DFT results

[LDA (VWN)] molybdenum in Im-3m, (110) slab, 4.5-Å-thick slab (remark: doubtful: it includes the strain energy of another functional's geometry): surface energy = 3.10 J/m²; vs observed: Mo (Im-3m): mean surface energy 2.6 J/m²
[PET-OMAD-S (machine-learned potential)] rhombohedral bismuth, (10-11) slab, 15.1-Å-thick slab: surface energy = 0.33 J/m²; vs observed: Bi (phase not stated): mean surface energy 0.521 J/m² (512 K, in vacuum or argon)
[AM05] InScN2 in P3m1, (11-20) surface, 7.1 Å film (remark: doubtful: it includes the strain energy of another functional's geometry): surface energy = 1.50 J/m²
[PBEsol] LaRu2As2 in I4/mmm, (100) slab, 4.2-Å-thick slab: surface energy = 1.39 J/m²
[MACE-MPA-0 (machine-learned potential)] praseodymium in P63/mmc, (0001) slab, 8.3-Å-thick slab: surface energy = 0.68 J/m²
[PBEsol] TaGeSi in C2, (001) slab, 20.0-Å-thick slab: surface energy = 2.25 J/m²
[PET-OMat-S (machine-learned potential)] Ca3S2Se in P-6m2, (11-20) surface, 4.0 Å film: surface energy = 0.57 J/m²
[PBEsol] CdZnTe2 in I-42d, (110) surface, 8.9 Å film: surface energy = 0.30 J/m²
[r2SCAN] VPtNi in Pmmm, (110) slab, 4.3-Å-thick slab (remark: doubtful: it includes the strain energy of another functional's geometry): surface energy = 2.08 J/m²
[PBEsol] stishovite (SiO2) in P42/mnm, (100) surface, 18.9 Å film: surface energy = 1.29 J/m²; vs observed: SiO2 (phase not stated): mean surface energy 0.307 J/m² (silica)
[PET-MAD-S 1.6 (machine-learned potential)] Zr2CSe in R-3m, (11-20) slab, 5.2-Å-thick slab: surface energy = 2.01 J/m²
[LDA] ordered Cd0.5Zn0.5O in Pmn21, (010) slab, 12.2-Å-thick slab (remark: doubtful: it includes the strain energy of another functional's geometry): surface energy = 2.35 J/m²
[PBE] potassium aluminum tetrafluoride in I-4m2, (100) slab, 7.3-Å-thick slab: surface energy = 0.16 J/m²
[PBEsol] CoAgCu2 in P-6m2, (11-20) slab, 3.9-Å-thick slab: surface energy = 1.63 J/m²
[PBE] lutetium nickel borocarbide in I4/mmm, (100) slab, 5.1-Å-thick slab (remark: doubtful: it includes the strain energy of another functional's geometry): surface energy = 2.30 J/m²
[RPBE] AuGa in Pnma, (010) surface, 7.5 Å film (remark: doubtful: it includes the strain energy of another functional's geometry): surface energy = 0.61 J/m²
[PET-OMAD-S (machine-learned potential)] RbNaTiF6 in F-43m, (110) slab, 9.0-Å-thick slab: surface energy = 0.29 J/m²
[SevenNet-0 (machine-learned potential)] orthorhombic manganese phosphide, (001) slab, 11.7-Å-thick slab: surface energy = 1.60 J/m²
[r2SCAN] C54 titanium disilicide, (100) slab, 6.0-Å-thick slab (remark: doubtful: it includes the strain energy of another functional's geometry): surface energy = 2.20 J/m²
[PBEsol] ordered Ge0.5Si0.5O2 in Cmmm, (010) slab, 9.2-Å-thick slab: surface energy = 1.22 J/m²
[PBE] In in Cmce, (001) surface, 10.1 Å film (remark: doubtful: it includes the strain energy of another functional's geometry): surface energy = 0.25 J/m²; vs observed: In (phase not stated): mean surface energy 0.674 J/m² (high temperature, printed temperature unit doubtful)
[PBEsol] zinc germanium arsenide in R3m, (11-20) slab, 8.0-Å-thick slab: surface energy = 0.59 J/m²
[PBE] MoCr2Ge6 in C222, (001) slab, 13.4-Å-thick slab (remark: doubtful): surface energy = 1.15 J/m²
[MACE-MPA-0 (machine-learned potential)] NaInTe2 in I4/mcm, (101) slab, 10.8-Å-thick slab: surface energy = 0.31 J/m²